Compound	Theory	Remark	Result
nickel monoaluminide (110) on top of V$_{2}$Se$_{9}$(110)	r2SCAN+rVV10	this method failed a lab check: work of separation	work of separation per unit area 1.14 J/m2
dinickel silicide (210)–titanium(0001) interface	r2SCAN+rVV10	this method failed its lab check	interface separation energy 4.67 J/m2; metal–substrate work of adhesion W$_{a}$ (not exceeding 2σ_metal) 4.67 J/m2; contact angle 20 °